DFT results

[r²SCAN] SnAlY (Cmcm, orthorhombic): absorption of a small sphere in water (400 to 700 nm) = 12 μm²/μm³, absorption of a small sphere in water (700 to 1350 nm) = 4.5 μm²/μm³
[r²SCAN] Pd3CdO4 (Pm-3n, cubic): interband ε2 (3 eV) = 8.9, interband ε2 (5 eV) = 5.2
[r²SCAN] Cu6LaCa2 (P6/mmm, hexagonal): mean Bader charge (Ca) = 1.39 e, mean Bader charge (La) = 1.45 e, mean Bader charge (Cu) = -0.70 e
[r²SCAN] ZnAu4Sc2Y (R-3m, rhombohedral): field gradient Vzz (Y) = -5.59 ×10²¹ V/m², field gradient's asymmetry (Y) = 0.00, field gradient Vzz (Sc) = 3.74 ×10²¹ V/m², field gradient's asymmetry (Sc) = 0.00, quadrupole coupling size (Sc) = 19.9 MHz, highest NQR line (Sc) = 4.26 MHz
[r²SCAN] RhPtO4 (P2/m, monoclinic): reflectance (450 nm) = 32 %, reflectance (550 nm) = 27 %, reflectance (633 nm) = 26 %, reflectance (650 nm) = 27 %
[r²SCAN] Sc3RhGa3Si2 (P-62m): electrons per atom (filled shells, Sc 3d) = 1.9, band centre from the Fermi level (filled shells, Sc 3d) = -2.43 eV, electrons per atom (filled shells, Rh 4d) = 8.4, band centre from the Fermi level (filled shells, Rh 4d) = -3.08 eV, electrons per atom (filled shells, Ga 4s) = 1.0, band centre from the Fermi level (filled shells, Ga 4s) = -7.59 eV
[r2SCAN+rVV10] AuK4OCl (Cmcm, orthorhombic): nearest neighbours (K–O) = 2.53 Å, nearest neighbours (K–Cl) = 3.19 Å, nearest neighbours (K–Au) = 3.23 Å
[r2SCAN+SOC] C21H18O7 (P1, triclinic): r2SCAN gap with the coupling = 1.91 eV